First-principles data

crystal	system	theory	remark	atoms-in-molecules (AIM) Bader charge of Hf [e]	total Bader charge of the ligands [e]	displacement of the Hf atom away from the surface [angstrom]	bond length from the Hf atom to its nearest bonded surface atom [angstrom]	remaining surface coordination of the Hf atom, ligands excluded
a-HfF4	top Hf atom (originally bonded to 6 F) carrying 3 NMe2 (the surface has 3 F fewer), 1.39 nm² cell	r²SCAN+rVV10	a state may be metastable; one site of one small amorphous model	2.55	-1.49	0.23	2.20	3